Crystal & Symmetry & Case & Functional & Remark & Result \\
\hline
aqueous conversion of [Cu(C10H8N2)(H2O)4]²⁺ (octahedral, doublet, ligand bound by 2 ring N) to [Cu(C10H8N2)(H2O)2]²⁺ (square planar, doublet, ligand bound by 2 ring N) & - & balanced by liquid water; ligand, in any protonation state: 2,2′-bipyridine & ωB97M-V/SMD//B3LYP-D4 with no outer waters & not checked against measurements & standard Gibbs energy change at 25 °C 20.7 kJ mol⁻¹ \\
wurtzite AlN & P63mc & Si on Al's site next to Y on Al's site, charge -1, C1 symmetry, atom: the defect's Si, with 4 N and 1 Al as neighbours & r²SCAN & - & highest single-atom vibrational wavenumber with all other atoms frozen 525 cm^-1; Einstein-oscillator wavenumber ν̃_E for one atom vibrating along its second-stiffest axis in an otherwise rigid lattice 471 cm^-1; lowest principal Einstein frequency of the atom with the rest of the lattice held fixed 345 cm^-1 \\